First-principles data

## La in place of Ru in the Ru(0001)/SiO$_{2}$ (amorphous)/Ru(0001) heterostructure with a surplus of 1.1 O per nm², mixed O/Ru site (1 O, 9 Ru), 1.2 Å from the electrode's outermost plane at interface 1, 10.5×10¹³ cm⁻²
DFT (r2SCAN) results
remark: one site in one model; the defect moves or rebonds away from this site
closest-neighbor bond length of the La atom, to O: 2.5 angstrom
net atomic charge of La from Bader analysis: 1.61 e